{"formula": "InP2Ti4Zn", "sg": "#187", "xc": "DFT-PBEsol", "C33 [GPa]": 171.3, "C44 [GPa]": 78.37, "ν_H": 0.283, "polycrystalline longitudinal elastic wave velocity v_l [km/s]": 5.833, "v_t (polycrystal) [km/s]": 3.211, "θ_D from the mean sound velocity [K]": 415.3}